## cubic platinum dialuminide (space group Fm-3m, cubic), interstitial Cl (Cl_i), most stable site, Cl replaces Pt and kicks it off its lattice site, Cl bonded to 8 Al, displaced Pt off-lattice
r2SCAN results
remark: rough, from a coarse k-mesh
relaxation volume ΔV_rel: 18.4 Å³